Computed values

triclinic TlHgInBr3Cl3 (P1) by r2SCAN -> cell volume per atom 33.2 Å³/atom